Calculated properties

r2SCAN with semicore states run on amorphous oxide with a metal composition of In:Ga:Zn = 1:2:1, O atom (bonded to 2 In and 1 Ga at 1.93 to 2.21 Å), quenched sample no. 1, free of defects (remark: such values missed their lab check; a learned potential made the glass; the sign means little, as η is near 1) finished: quadrupole coupling C_Q of ¹⁷O = -3.30 MHz
PBEsol ΔSCF on r2SCAN+rVV10 geometries run on clean (-111)-oriented monoclinic HfO2 surface, C atom (bonded to 2 H, C and Al; C-C 1.54 Å, C-Al 2.00 Å) of intact adsorbed AlEt3, surface coverage 0.76 nm⁻² (remark: not checked against measurements) finished: core-level C 1s binding-energy shift (relative to C bonded to 2 H, C and Al in gaseous AlEt3) = -0.81 eV
rev-vdW-DF2//r2SCAN+rVV10 run on Al(111) whose terrace holds 3.6 Cl atoms per nm², etch step *AlCl2 + *Cl → AlCl3(g) (the Al is an adatom, and takes Cl from the terrace), 1.10 nm² supercell (remark: not checked against measurements) finished: activation barrier = 0.07 eV, overall barrier (largest rise from any state to a later one, desorption included) = 1.26 eV
r2SCAN run on an extra Ru atom in amorphous SiOₓ with x = 1.5, charge +2, Fermi level at mid-gap, mean over cells' lowest sites (remark: not checked against measurements; the glass is a bond-switching model; the glass settled further in some cells) finished: solution energy (against bulk Ru) = 4.50 eV, solution energy (against a free Ru atom) = -1.77 eV